{"formula": "Cs2Li3GaO4", "sg": "Ibam", "xc": "r2SCAN", "mean electron effective mass [m_e]": 0.47}
{"formula": "barium cerium niobate", "sg": "C2/m", "xc": "r2SCAN+U", "mean electron effective mass [m_e]": 0.88}
{"formula": "GaIrS3", "sg": "P21/m", "xc": "r2SCAN+rVV10", "mean electron effective mass [m_e]": 1.10}
{"formula": "ordered Na2.5Li0.5MnCO7P", "sg": "Pm", "xc": "r2SCAN+U", "mean electron effective mass [m_e]": 0.59}
{"formula": "Ag2HgGeTe2S2", "sg": "C2", "xc": "r2SCAN+rVV10", "mean electron effective mass [m_e]": 0.12}
{"formula": "YZnInS3", "sg": "Cmcm", "xc": "r2SCAN", "mean electron effective mass [m_e]": 0.79}
{"formula": "TlGeIrO6", "sg": "P-31c", "xc": "r2SCAN", "mean electron effective mass [m_e]": 1.10}
{"formula": "KSrB5O9", "sg": "P21/c", "xc": "r2SCAN", "mean electron effective mass [m_e]": 0.63}
{"formula": "CsPbPSe4", "sg": "Pnma", "xc": "r2SCAN+rVV10", "mean electron effective mass [m_e]": 0.83}
{"formula": "CuFeCrO4", "sg": "P4122", "xc": "r2SCAN+U", "mean electron effective mass [m_e]": 4.50}
{"formula": "Ra4CaMn2MoO12", "sg": "R3m", "xc": "r2SCAN+U", "mean electron effective mass [m_e]": 7.20}
{"formula": "NaCoZrSe3", "sg": "P21/m", "xc": "r2SCAN", "mean electron effective mass [m_e]": 0.59}
{"formula": "Na3Ir(NO2)6", "sg": "R-3m", "xc": "r2SCAN", "mean electron effective mass [m_e]": 6.90}
{"formula": "Sr4AlNbO8", "sg": "P21/c", "xc": "r2SCAN", "mean electron effective mass [m_e]": 1.80}
{"formula": "NaAc(CO3)2", "sg": "Pmc21", "xc": "r2SCAN", "mean electron effective mass [m_e]": 0.90}
{"formula": "MgTi3V5O16", "sg": "P1", "xc": "r2SCAN+U", "mean electron effective mass [m_e]": 5.20}